{"compound": "the reaction HCl* → Cl* + H* on Mo(110) precovered with 5.3 Cl per nm²", "system": "1.12 nm² cell", "method": "optB88-vdW//rev-vdW-DF2", "remark": "the same calculation in rev-vdW-DF2 missed its lab check on clean surfaces' barriers; the layer rearranges into a higher form than its reference, and a lower one may exist; the saddle is mainly another motion than the bond's breaking", "transition-state energy relative to the separately adsorbed products [eV]": 2.06}